Calculated properties

TiSnPt2S2Se6 (Cm)
functional: LDA
remark: doubtful: it includes the strain energy of another functional's geometry
mixing energy relative to SnPtSSe3 and TiPtSSe3 in the C2/m structure: 31.36 meV/atom